Simulation summary

Formula  Symmetry  System  Method  Remark  Result
Rh_i in amorphous ZrB₂  -  relaxed from the largest voids, site-averaged  r2SCAN meta-GGA  this method missed its lab check; a learned potential made the glass; other atoms move most in some hops; single hops understate the barrier to diffusion  minimum single-hop barrier 2.16 eV; E_sol(TS) of the lowest-barrier hop, ref. bulk Rh 1.39 eV
glassy InGaZnO₄  -  Zn atom (bonded to 4 O; 2.64 Å from the defect) at interstitial H (charge -1; as a hydroxyl; nearest metals Ga at 2.5 Å, Ga at 2.5 Å, Zn at 2.6 Å, Zn at 3.0 Å and In at 3.3 Å)  LAK on r2SCAN geometries  such values missed their lab check; a learned potential made the glass; it may ionize in a larger cell; metals trap two of the electrons, and in HSE06 such forms are almost never as stable as charge +1; includes a lasting rearrangement of the glass  electric quadrupole interaction constant C_Q(⁶⁷Zn) 21.6 MHz
Pca2_1 ZrO₂ (111) slab in vacuum (5 cation layers)  -  polar axis ∥ c, adsorbate-free  r2SCAN+rVV10  not checked against measurements  ECN of cation layer 1 from the P+ surface 5.4; ECN of cation layer 2 from the P+ surface 6.7; ECN of cation layer 3 from the P+ surface 6.6; ECN of cation layer 4 from the P+ surface 6.6; ECN of cation layer 5 from the P+ surface 5.6
an isolated pair of neutral Rh and Os atoms  -  lowest electronic state found, head-on collision, by centre-of-mass energy  scalar-relativistic Hartree-Fock  not checked against measurements  classical turning point at 300 eV 0.958 Å; classical turning point at 1000 eV 0.729 Å; classical turning point at 3000 eV 0.536 Å
Σ19 (331)[1-10] symmetric tilt grain boundary in CsCl-type RuAl  -  -  PBEsol + Landauer transport  the same calculation in r2SCAN missed its lab check on pure metals' clean boundaries  AR 1.02 fΩ m²; mean probability of electron backscattering at the interface 58.4 %; ballistic Landauer conductance per unit area 0.5707 ×10¹⁵ S/m²
Ge(SiH₃)(OH)₂-SiH₃ + HO₂⁻ reaction in aqueous solution (Ge–Si bond oxidation, SiGe cluster model)  -  pathway other than the lowest located, oxidation via two or more elementary steps, 2 additional waters treated explicitly, 1 molar etchant  r2SCAN-D4/SMD//B3LYP-D4  this method missed its lab check; rough, as a constrained structure stands in for a saddle; ωB97M-V's barriers for Ge and SiGe are far above those from measured etch rates  Gibbs free energy of activation ΔG‡ at 25 °C for the greatest climb from the reactants or any previously reached minimum 30.0 kJ/mol
polar orthorhombic (Pca21) Hf0.5Zr0.5O2 with Nd on 18.8% of the cation sites and compensating vacancies on 4.69% of the O sites  -  stress-free, one quasi-random Hf13Zr13Nd6O61 cell, single domain, axis 1 the long one and 3 along the polarization as counted from fluorite  r2SCAN+rVV10  not checked against measurements; the polar phase is strongly distorted  elastic constant C44 68 GPa; elastic constant C55 59 GPa; elastic constant C66 78 GPa
Al₂O₃ with an amorphous structure  -  reaction Al-O + CH3OH → Al-OCH3 + H-O of one molecule with one Al-O bond, at one 1.91 Å bond picked as typical, with the attacked Al bonded to 5 O, and the leaving O to 4 Al at angles of 91°, 92° and 156° to the bond, in the product  r2SCAN+rVV10  a learned potential made the glass; other bonds change too; the attacked bond doesn't fully break  distance between the attacked Al and the leaving O 1.94 Å; d(Al–O) between the attacked atom and the O from the molecule 1.91 Å; O(molecule)–H(transferred) distance 2.15 Å; leaving O–transferred H separation 0.98 Å
gas-phase dissociation Si(nPr)Cl2 → SiCl2 + nPr  -  -  B2GP-PLYP-D3(BJ)//ωB97X-D3(BJ)  not checked against measurements  bond dissociation energy (BDE) at 0 K 1.94 eV
Ir(111)-(2×2)-O (θ = 1/4, fcc sites)  -  Cl atom (in Cl5W; bonded to W, and to Ir of the surface; one of 2 alike) of reacted WCl6 (split into Cl5W (on Ir and O) and Cl (on Ir)), adsorbed at a surface density of 0.98 × 10¹⁴ per cm²  RPBE ΔSCF on r2SCAN+rVV10 geometries  its lab check passed, but had no case like this; other products may be lower  Cl 2p3/2 core-level binding energy relative to E_F (calibrated against one experimental peak) 198.27 eV
fluorine-passivated β-Ga₂O₃(010) with 11.6 fluorine atoms per nm²  -  ligand transfer F* + Sn(acac)2 → acac* + SnF(acac), which hands acac to a top Ga atom (originally bonded to 3 F and 2 O), simulation cell with a 1.37 nm² cross-section parallel to the surface  r2SCAN+rVV10  the surface is metastable, as it has a lower form  d(O–Ga) of the new bond in the product 1.87 Å
Pca2_1 ZrO₂ (100) slab in vacuum (6 cation layers)  -  polar axis along c, 1×2 supercell, clean surfaces, 2 Al substituting for Zr in the second cation layer, 1 O vacancy, both per 51 Å² supercell  LDA on r2SCAN+rVV10 geometries  not checked against measurements; the doped film is only metastable  Al solution energy referenced to α-Al2O3 and m-ZrO₂ 0.852 eV per Al; dopant-induced shift in the vacuum-level step ΔE_vac (dopant side minus far side) -0.10 eV
amorphous indium-gallium oxide (2:1 In:Ga)  -  Ga atom (bonded to 4 O; to 5 O without the defect; 2.72 Å from the defect) at interstitial H (charge -1; as a hydroxyl; nearest metals Ga at 2.3 Å, In at 2.6 Å, Ga at 2.7 Å, In at 3.0 Å and Ga at 3.5 Å)  LAK on r2SCAN geometries  such values missed their lab check; a learned potential made the glass; it may ionize in a larger cell; metals trap two of the electrons, and in HSE06 such forms are almost never as stable as charge +1; includes a lasting rearrangement of the glass  ⁷¹Ga C_Q -14.8 MHz
one In atom on free-standing monolayer 1H-WSe2 with a vacancy of one W and three of its Se neighbours (cut from the upper face)  -  -  RPBE on r2SCAN+rVV10 geometries  the same calculation in r2SCAN+rVV10 missed its lab check  binding strength at the deepest site, measured from the isolated atom (positive if bound) 1.69 eV; transition-state energy relative to the isolated atom, for passage through the sheet -1.08 eV; energy of the lowest-energy site referenced to the adatom on the pristine sheet -1.59 eV; transition-state energy of through-layer migration, adatom on the pristine layer as reference -0.98 eV
gas-phase silylation TiCpCl3 + SiH4 → Ti(SiH3)Cl3 + CpH  -  -  ωB97X-D3(BJ)  -  Δ_rS(298 K, 1 bar) 34.4 J/(mol K); change in zero-point energy on reaction 1.6 kJ/mol
clean W(110)  -  reaction Hf(OtBu)4 → C16H35HfO4* + H* (by C-H scission; Hf(OtBu)4 = tetrakis(tert-butoxo)hafnium) at a full inhibitor layer of butanethiol (bound by BuSH → C4H9* + S* + ½ H2; 2.7 per nm²), supercell area 1.48 nm², p_gas = 10 Pa  transition-state theory on r2SCAN+rVV10  not checked against measurements; an unconfirmed saddle; the inhibitors move aside, over an unknown barrier; with estimated vibrations  Arrhenius activation energy at 250 °C, relative to the adsorbed state 1.47 eV; base-10 logarithm of the Arrhenius A factor for reaction from the adsorbed precursor state in s⁻¹ at 250 °C 9.7; log10 of the rate constant from the adsorbed state in s⁻¹ at 250 °C -4.5; common logarithm of the rate coefficient for the reverse process (per second) at 250 °C 5.4; log10 of the reaction probability per impingement at T = 250 °C -17.3
otherwise Cl-terminated Si(001)-(2×1)  -  reaction SiCl4(g) → SiCl3* + Cl* (dissociative adsorption) at the two atoms of one dimer (bare Si and bare Si), calculated in a cell of 2.36 square nanometers  transition-state theory on HSE06-D3(BJ)//r2SCAN+rVV10  r2SCAN+rVV10 missed its lab check on barriers  common logarithm of the rate coefficient in s⁻¹ for reaction from the adsorbed state at T = 800 °C 9.6; common logarithm of the rate coefficient in s⁻¹ for reaction from the adsorbed state at T = 1000 °C 9.9
gas-phase dissociative ionization e⁻ + BMe2(OiPr) → BMe(OiPr)⁺ + CH3 + 2 e⁻  -  -  B2GP-PLYP-D3(BJ)//ωB97X-D3(BJ)  not checked against measurements  thermochemical onset at 0 K 9.62 eV
gaseous dichloro(methyl)aluminium (AlMeCl2)  -  C atom (bonded to 3 H and Al), gas phase, single molecule  RPBE ΔSCF on r2SCAN+rVV10 geometries  its lab check passed, but lacked some of these elements  E_B(C 1s) (E_vac = 0, calibrated to one experimental line) 290.34 eV; C 1s chemical shift referenced to the carbon atom bonded to 4 H in the free CH₄ molecule -0.50 eV
gaseous Ir(hfac)  -  name: (hexafluoroacetylacetonato)iridium  ωB97M-V without VV10//ωB97X-D3(BJ)  -  μ 1.39 D
the aqueous cleavage of the Ge-O bond of GeH3-OH by HF with H3O⁺  -  3 further explicit waters, etchant at 1 mol/L, its parts already together, associative path  PBE0-D3(BJ)/SMD//B3LYP-D4  this method missed its lab check; rough, as its top isn't a saddle  Gibbs free energy of activation ΔG‡ at 25 °C for the greatest climb from the reactants or any previously reached minimum 17.9 kJ/mol; log10(k_Eyring/s⁻¹) per bond at 25 °C with 1 mol/L pre-associated etchant 9.7
hydrogenated amorphous silicon carbonitride (SiCN:H) with 39% H (modelled as Si36N22C28H54)  -  reaction Si-C + HCl → Si-Cl + H-C of one molecule with one Si-C bond, at one 1.85 Å bond picked as typical, with the attacked Si bonded to 1 H, 1 N and 2 C, and the leaving C to 1 H and 3 Si at angles of 106°, 110° and 116° to the bond  r2SCAN+rVV10  the glass is a bond-switching model  ΔE_ZPE (free gas + empty glass → pre-reactive complex) 0.05 eV; ZPE correction to ΔE_rxn (relative to the separated gas molecule and glass) 0.16 eV
amorphous indium gallium zinc oxide with an atomic ratio of In:Ga:Zn = 5:1:3  -  In atom (neighbours O at 2.07, 2.10, 2.15, 2.16 and 2.17 Å; nearest metal Zn at 2.97 Å; 5.2 Å from the defect) at an O vacancy (charge +1; the missing O was bonded to 2 In and 2 Zn; nearest metals Zn at 2.0 Å, Zn at 2.0 Å, In at 2.5 Å, In at 2.7 Å and Zn at 2.8 Å)  HSE06 on r2SCAN geometries  a learned potential made the glass; it may ionize in a larger cell; this form is never the stable one in HSE06  s-projected atomic spin population (PAW sphere) 0.003 electrons; p-projected spin density integrated over the atomic PAW sphere 0.002 electrons; d-orbital spin population in the atom's PAW sphere 0.000 electrons
BaF₂(111) slab  -  reaction Ba* + 2 F* + Sn(acac)2(g) → Ba vacancy + BaF(acac)(g) + SnF(acac)(g) at a top Ba atom (originally bonded to 7 F), simulation cell with a 1.48 nm² cross-section parallel to the surface  RPBE//r2SCAN+rVV10  r2SCAN+rVV10 missed its lab check on which materials etch  overall ΔE per removed atom 3.59 eV
Re  P63/mmc  I1 stacking fault on (0001), under 2% tensile biaxial strain in the plane  PBEsol on r2SCAN geometries  not checked against measurements  fault energy per unit area 54.1 mJ/m²
dissociation step *CHNH → *CH + *NH on the (111) facet of Rh  -  -  harmonic transition-state theory on rev-vdW-DF2  this method missed its lab check on barriers  log10 of the forward rate constant in s⁻¹ at 200 °C 2.8; log10 of the forward rate constant in s⁻¹ at 300 °C 4.6; log10 of the forward rate constant in s⁻¹ at 400 °C 5.8; base-10 logarithm of the per-site reverse rate constant in s⁻¹ at 300 °C and unit coverages -1.2
amorphous Si₃N₄ film surface with NH₂ and NH site densities of 4.3 and 4.3 nm⁻², respectively  -  reaction N-H* + Hf(MeCp)2Me(OMe) → N-Hf(MeCp)2Me* + MeOH (Hf(MeCp)2Me(OMe) = methoxo(methyl)bis(methylcyclopentadienyl)hafnium) at a full inhibitor layer of acetic acid (bound by AcOH + NH2* → C2H3O2* + NH3; 4.3 per nm²), supercell area 1.16 nm², p_gas = 10 Pa  transition-state theory on ωB97M-V//r2SCAN+rVV10  not checked against measurements; a spectator ligand has slipped on or left its metal; its edge-sharing tetrahedra may be unusually reactive; one patch of a glass that a learned potential made; the slab has a lower form; with estimated vibrations  log10 of the net turnover frequency in s⁻¹ at 150 °C, neglecting competing reactions -21.6; log10 of the net turnover frequency in s⁻¹ at 250 °C, neglecting competing reactions -18.5; log10 of the net turnover frequency in s⁻¹ at 350 °C, neglecting competing reactions -16.3
low-cristobalite SiO₂(101) with 4.9 single silanol groups per square nanometre  -  reaction Hf-O-H* + Hf(NMe2)4 → Hf-O-Hf(NMe2)3* + HNMe2 (next cycle's ligand exchange; following O-H* + HfCl4 → O-HfCl3* + HCl and then O-HfCl3* + H2O → O-HfCl2(OH)* + HCl and then O-HfCl2(OH)* + H2O → O-HfCl(OH)2* + HCl and then O-HfCl(OH)2* + H2O → O-Hf(OH)3* + HCl; the grafted Hf is bonded to one O and one OH of the surface), cell cross-section 1.63 nm² parallel to the surface  r2SCAN+rVV10  other bonds change too  d(H–N) at the TS (bond formed) 1.53 Å; d(Hf–O) at the TS (bond formed) 2.38 Å; R(O-H) in the transition-state geometry, bond broken 1.08 Å; R(Hf-N) in the transition-state geometry, bond broken 2.16 Å; lower-bound estimate of the transition structure's imaginary frequency 141 cm^-1
the reaction acac* → CH3C(O)CHC(CH2)O* + H* on Ru(0001)  -  acac: acetylacetonate  harmonic transition-state theory on r2SCAN+rVV10//rev-vdW-DF2  the same calculation in rev-vdW-DF2 missed its lab check on barriers  log10 of the forward rate constant in s⁻¹ at 200 °C 13.0; log10 of the forward rate constant in s⁻¹ at 300 °C 13.1; log10 of the forward rate constant in s⁻¹ at 400 °C 13.1; base-10 logarithm of the per-site reverse rate constant in s⁻¹ at 300 °C and unit coverages 5.7
gas-phase reaction SeMePh → SeMe + Ph  -  -  a collision-limit estimate on ωB97M(2)//PBE0-D3(BJ)  not checked against measurements  log10 of the upper-bound first-order rate constant (s⁻¹) in the high-pressure limit at 200 °C -16.4; log10 of the upper-bound first-order rate constant (s⁻¹) in the high-pressure limit at 300 °C -10.3; log10 of the upper-bound first-order rate constant (s⁻¹) in the high-pressure limit at 400 °C -6.0
isolated neutral P–La atom pair  -  energies in the center-of-mass system, classical scattering by the repulsive branch of the lowest state identified  scalar-relativistic ωB97M-V  not checked against measurements  diffusion cross-section Q⁽¹⁾ at E = 100 eV 4.60 Å²; diffusion cross-section Q⁽¹⁾ at E = 300 eV 2.71 Å²; diffusion cross-section Q⁽¹⁾ at E = 1000 eV 1.32 Å²; diffusion cross-section Q⁽¹⁾ at E = 3000 eV 0.633 Å²
hydrogen atom adsorbed on the (110) surface of copper  -  H coverage 1.8 atoms/nm², lowest-energy site  rev-vdW-DF2  this method missed its lab check on pure metals  energy change per hydrogen atom adsorbed from H₂ gas (negative if energy is released) -0.08 eV